Computed values

r²SCAN run on Rh6Zn5B (space group Immm, #71) finished: number of electrons in occupied 4d states per Rh atom = 8.6, mean energy of the filled rhodium 4d states measured from the Fermi level = -2.25 eV, number of electrons in occupied 3d states per Zn atom = 10, mean energy of the filled zinc 3d states measured from the Fermi level = -6.93 eV, number of electrons in occupied 2p states per B atom = 2.4, mean energy of the filled boron 2p states measured from the Fermi level = -3.86 eV
r²SCAN run on Ti2IrAl (space group F-43m, #216) finished: CIELAB lightness L* = 81, a* (CIELAB colour) = -3, b* = 6, C* (CIELAB color) = 7
r²SCAN run on HfFe4P12 (space group Im-3, #204) finished: threshold photon energy ħω_ib for interband absorption = 0.82 eV, solar absorptivity of the opaque material = 52 %, luminous transmittance of a 10 nm thick film = 25 %, avg. Im ε_inter for λ from 800 to 2500 nm = 12
HSE run on Sc3Hf3TaN8 (space group R-3m, #166) finished: computed E_g^SOC = 0.00 eV
r2SCAN+rVV10 run on Ca3YSe4 (space group Cmmm, #65) finished: unscreened Drude ħω_p = 3.39 eV, smallest eigenvalue of the unscreened plasma frequency tensor = 3.21 eV, lowest plasmon frequency = 1.51 eV, threshold photon energy ħω_ib for interband absorption = 3.67 eV, width of the transparency window above the plasmon = 2.16 eV, solar absorptivity of the opaque material = 69 %
r²SCAN run on ScRh3Ga2 (space group P-3m1, #164) finished: absorption cross section per unit volume of a small sphere in water from 400 to 700 nm = 14 μm²/μm³, absorption cross section per unit volume of a small sphere in water from 700 to 1350 nm = 5.5 μm²/μm³
r2SCAN+U run on KMo(SO4)2 (space group P-3, #147) finished: volume = 14.0 A^3/atom
r²SCAN run on NaLiPdO2 (space group Imm2, #44) finished: first-neighbor distance r(Li–O) = 2.01 Å, first-neighbor distance r(Pd–O) = 2.02 Å, first-neighbor distance r(Na–O) = 2.19 Å